First-principles data

HSE06 gives ordered Zn0.75Hg0.25Se [P-43m] (remark: doubtful: it includes the strain energy of another functional's geometry) an enthalpy of mixing ΔH_mix from the F-43m end members ZnSe and HgSe of 13.76 meV/atom.
Stillinger-Weber (force field) predicts that ordered Zn0.5Hg0.5Se [P-4m2] has an enthalpy of mixing ΔH_mix from the F-43m end members ZnSe and HgSe of 13.43 meV/atom.